DFT results

Formula  Space group  Theory  Result
Hf3ScAg4  I4mm  SOGGA11  mean atomic volume 20.5 Å³ per atom
layered perovskite NaLaTiO4  -  evGW0@r²SCAN  theoretical bandgap 5.18 eV